DFT results

With r²SCAN+rVV10, we obtain for Cs2Br3Cl6 (space group C2/c) a volume magnetization μ_0M of 0.032 T. With r²SCAN+rVV10, we obtain for ordered Rb0.5Na0.5MgP (space group P4mm) an electron mass m* in the basal (ab) plane of 0.23 m₀ and a c-axis electron effective mass of 0.31 m₀. Calculations on SrPdCuSbAs (space group P4/nmm) with r2SCAN meta-GGA yield a magnitude of the Cu quadrupole coupling constant of 2.92 MHz, a max. NQR freq. (Cu) of 1.46 MHz, an arsenic electric field gradient (V_zz) of -12.1 ×10²¹ V/m², a η of the EFG at As of 0.00, a magnitude of the As quadrupole coupling constant of 91.2 MHz and a max. NQR freq. (As) of 45.6 MHz. With HSE06 hybrid DFT, we obtain for Sc6BTe5 (space group C2/m) a computed electronic band gap of 0.00 eV. With r2SCAN meta-GGA, we obtain for MgOsF6 (space group R-3) a magnesium electric field gradient (V_zz) of -0.59 ×10²¹ V/m², a η of the EFG at Mg of 0.31, a magnitude of the Mg quadrupole coupling constant of 2.85 MHz, a max. NQR freq. (Mg) of 0.839 MHz, a fluorine electric field gradient (V_zz) of 15.0 ×10²¹ V/m² and a η of the EFG at F of 0.22. With r2SCAN meta-GGA, we obtain for Y4BiN3 (space group P63/mmc) an occupation n_2p per N atom of 4.1 and an occupied N 2p band center relative to the Fermi level of -3.78 eV. Calculations on Cd2TeSe (space group P3m1) with r²SCAN+rVV10 yield a shear modulus of 13.3 GPa, an E of 36.5 GPa, a Poisson's coefficient ν of 0.37, a mass per unit volume of 5.70 g/cm^3, a modulus of hydrostatic compression of 47.2 GPa and an A^U of 0.34. With r²SCAN+rVV10, we obtain for Cs3PrY2Se6 (space group C2/m) an energy offset between the first and second valence bands of 0.00 eV. With r2SCAN meta-GGA, we obtain for V2Ni (space group Fmmm) a Drude plasma frequency of 5.38 eV, an rms Fermi velocity ⟨v_F²⟩^(1/2) of 3.84 ×10⁵ m/s, a ρ·λ of 6.82 ×10⁻¹⁶ Ω m², a min. plasma freq. of 4.58 eV, a highest plasma frequency ω_p in any direction of 6.69 eV and an electrical resistivity times electron mean free path (ρ·λ) for transport along the best axis of 4.25 ×10⁻¹⁶ Ω m². With r²SCAN+rVV10, we obtain for Ba2TiSe2S2 (space group I4/mmm) an E_f of -2.08 eV per atom. With r2SCAN meta-GGA, we obtain for Zr2PdZn (space group P4/mmm) a total magnetic moment per atom of 0.00 μB per atom. With r²SCAN+rVV10, we obtain for C2H18MgN2O12S2 (space group P-1) a DOS effective mass m_d* of the conduction band of 0.89 m₀, an effective conduction band density of states (300 K) of 2.1e+19 cm⁻³, an energy difference between the first and second conduction bands of 1.63 eV, a hole mass of 24 m₀, an effective hole mass for density of states calculations of 16 m₀ and an effective valence band density of states (300 K) of 1.6e+21 cm⁻³. With r2SCAN meta-GGA, we obtain for FeRhIr2 (space group P4/mmm) an E_f of -0.07 eV per atom. With r2SCAN meta-GGA, we obtain for La3LuBeS7 (space group P63) a volume per atom of 23.7 Å³/atom. Calculations on Ca3MgAg (space group P21/m) with r2SCAN meta-GGA yield an average Bader charge of Ca of 1.21 e, an average Bader charge of Mg of -2.12 e and an average Bader charge of Ag of -1.50 e. Calculations on Mg2IrSi2 (space group P4/mbm) with r2SCAN meta-GGA yield an ε_2^inter(0.5 eV) of 7.6, an ε_2^inter(0.75 eV) of 8.0, an ε_2^inter(1 eV) of 6.3, an ε_2^inter(1.25 eV) of 8.5, an ε_2^inter(1.5 eV) of 13 and an ε_2^inter(2 eV) of 11. With r2SCAN meta-GGA, we obtain for ZrAg2Au (space group I-4m2) an ε_2^inter(0.5 eV) of 83, an ε_2^inter(0.75 eV) of 51, an ε_2^inter(1 eV) of 27, an ε_2^inter(1.25 eV) of 17, an ε_2^inter(1.5 eV) of 16 and an ε_2^inter(2 eV) of 12. With r2SCAN meta-GGA, we obtain for Ir2InGa2 (space group I4/mmm) a hyperbolic spectral bandwidth Δ(ħω) of 0.14 eV and an average interband ε₂ between 800 and 2500 nm of 27. With r2SCAN meta-GGA, we obtain for Na2HgPb (space group F-43m) a computed energy gap including spin-orbit interaction of 0.00 eV. With r²SCAN+rVV10, we obtain for KBeSnCl5 (space group C2/c) an E above hull of 65 meV per atom, an energy of cohesion of 3.49 eV per atom, a mass per unit volume of 2.59 g/cm^3 and a formation enthalpy with spin-orbit coupling of -1.632 eV per atom. With r2SCAN meta-GGA, we obtain for NiPt3Ga (space group Cmcm) a N(E_F) with SOC of 0.59 per eV per atom. With r2SCAN meta-GGA, we obtain for Sr2PtGa4Ge3 (space group P-4m2) a CIE L* of 81, a CIELAB red-green coordinate a* of 1, a b* of 3 and a C* value in CIELAB color space of 3. Calculations on NH4Fe(HPO3)2 (space group P63mc) with r²SCAN+U+rVV10 yield a nearest-neighbour N–H distance of 1.02 Å, a nearest-neighbour H–P distance of 1.39 Å, a nearest-neighbour P–O distance of 1.52 Å and a nearest-neighbour Fe–O distance of 2.00 Å. With r2SCAN meta-GGA, we obtain for HfZr2Ni3PdAs4 (space group Pm) an elastic stiffness constant C44 of 74.2 GPa, an elastic stiffness constant C55 of 60.0 GPa, an elastic stiffness constant C66 of 75.4 GPa, an elastic stiffness constant C15 of -3.2 GPa, an elastic stiffness constant C25 of 1.9 GPa and an elastic stiffness constant C35 of -17.0 GPa. With r²SCAN+rVV10, we obtain for LiCuGeS3 (space group P21/m) a hole eff. mass (b direction) of 0.44 m₀ and a m_h* (⊥ bc plane) of 13 m₀. With r2SCAN meta-GGA, we obtain for Ba2AuSn3 (space group Fmmm) an occupation n_5p per Sn atom of 3.3 and an occupied Sn 5p band center relative to the Fermi level of -2.34 eV. Calculations on MnCo2 (space group Cmmm) with r2SCAN meta-GGA yield a product of resistivity and electron mean free path along the least favourable axis of 20.7 ×10⁻¹⁶ Ω m² and a spin polarization P of the electric current of 84 %. Calculations on Ca2CuSi (space group Amm2) with r2SCAN meta-GGA yield a Drude plasma frequency of 3.26 eV, an rms Fermi velocity ⟨v_F²⟩^(1/2) of 4.63 ×10⁵ m/s, a ρ·λ of 22.8 ×10⁻¹⁶ Ω m², a min. plasma freq. of 2.59 eV, a highest plasma frequency ω_p in any direction of 3.84 eV and an electrical resistivity times electron mean free path (ρ·λ) for transport along the best axis of 19.0 ×10⁻¹⁶ Ω m². With r2SCAN meta-GGA, we obtain for VMo4 (space group C2/m) an ε_2^inter(3 eV) of 25 and an ε_2^inter(5 eV) of 17. With r2SCAN meta-GGA, we obtain for V6Rh5Pd (space group Pm) a product of resistivity and electron mean free path along the least favourable axis of 51.3 ×10⁻¹⁶ Ω m² and a spin polarization P of the electric current of -6 %. With r²SCAN+U+rVV10 shifted to the HSE06 gap, we obtain for Fr2NiCl5 (space group P4/mmm) a n(0) of 1.86, an electronic dielectric constant of 3.47, an index of refraction at 589 nm of 1.87, a zero-frequency electronic birefringence Δn(0) of 0.129, a Δn at 589 nm of 0.086 and a direct absorption edge (α = 1 μm⁻¹) of 1.84 eV. With r2SCAN meta-GGA, we obtain for La5ZnSi3 (space group P-62m) an occupation n_3p per Si atom of 3.0 and an occupied Si 3p band center relative to the Fermi level of -1.65 eV.